crystal & space group & method & formation energy [eV/atom] \\
\hline
CdHgSnSiP₄ & Ama2 & PET-MAD-S 1.6 (machine-learned potential) & -0.1 \\